Crystal	Case	Method	Remark	Electron affinity [eV]
SnGeBi4Te8	two-dimensional (2D) nanosheet	DFT-PBEsol	-	4.33
BSb	two-dimensional (2D) nanosheet	DFT-PBEsol	-	4.26
ordered W0.5Mo0.5Se2	two-dimensional (2D) nanosheet, +0.5% in-plane biaxial strain	DFT-PBEsol	-	3.73
WO2	sheet	DFT-PBE	-	4.97
MoS2	two-dimensional (2D) nanosheet, at the lattice parameters of MoSe2	DFT (LDA)	-	4.84
ordered Hf0.5Zr0.5S2	two-dimensional (2D) nanosheet, +3% in-plane biaxial strain	r²SCAN+rVV10	-	5.07
InS	two-dimensional (2D) nanosheet, -1% in-plane biaxial strain	HSE06@PBE	-	3.45
GaAsP2	sheet, +0.75% uniaxial strain along a shortest lattice vector	DFT-r2SCAN	doubtful	5.38